compound & symmetry & system & functional & remark & result \\
\hline
β-wolfram & - & -1.2% biaxial strain in the (110) plane & EAM (force field) & without LO-TO splitting & highest optical phonon frequency at Γ 228 cm-1 \\
Ra3SrS4 & #65 & - & DD-RSH-CAM & - & calculated band-gap energy 4.04 eV \\
NaIrS2 & R3m & - & r2SCAN+D3(BJ)-ATM & - & hole eff. mass (directional harmonic avg.) 1.005 m_e \\
CuHg2AlTe4 & I-42m & - & DFT-PBEsol & doubtful: the gap is so narrow that the bands may be crossed or inverted & calculated band-gap energy 0.07 eV \\